Heusler Fe2MnGe, (100) facet
functional: r2SCAN
surface energy: 1.70 J/m²

tetragonal TcCoIn (I4mm, No. 107), (103) facet
functional: r2SCAN
surface energy: 1.38 J/m²